Computed values

crystal, symmetry, system, functional, remark, result, measured
Sc3NiAl5, P31m, "neutral Al vacancy (9-fold site), 27-atom cell", HSE06, -, density of states within about 0.4 eV of the Fermi level 0.330 states/eV per atom, -
alpha-cristobalite GeO2, P41212, "Pd_Ge, 1 in 8", N12, doubtful: it includes the strain energy of another functional's geometry, substitution energy 7.08 eV, -
Cs2PdH2, Pnnm, "(001)-oriented surface, 8.1 Å film", HISS+SOC, -, electron affinity 1.15 eV, -
MgSc2Pd4Sn, R-3m, -, PBEsol, -, volume 16.8 Å³ per atom, -
Sn2Bi3InSe8, C2/m, "S_Se (next to 3 Bi), 12.5% S", HSE06, -, lattice constant a 13.75 Å; lattice constant b 4.102 Å; lattice constant c 15.58 Å; mean distance from the doped site to its 3 nearest neighbours 2.732 Å; change in volume per atom -0.933 %, -
Ru3Co3Ge2Si4, Amm2, "neutral Co_Ge, 36-atom cell", PBEsol, -, density of states within about 0.4 eV of the Fermi level 0.562 states/eV per atom; spin polarisation near the Fermi level -0.79 %; net spin moment of the cell 2.814 μB; largest spin moment on one atom 0.665 μB, -
GaN, P42/mnm, "In substituting for Ga, 1 in 16", GLLB-SC, -, computed widest gap near the Fermi level 2.993 eV; computed gap between filled and empty levels 2.993 eV, undoped GaN (P63mc): band gap 3.44 eV (direct)
Y3Sb2S, P-3m1, -, PBEsol, without LO-TO splitting, highest zone-center phonon 250 cm⁻¹, -